Within r2SCAN with semicore states, an O atom (bonded to 2 In and 2 Zn at 1.86 to 2.22 Å) in InGaZnO4 (amorphous, quench rate = 3 K/ps) (defect-free, quenched sample 2) (remark: such values missed their lab check; a learned potential made the glass) is found to have a quadrupole coupling C_Q of ¹⁷O of -2.38 MHz.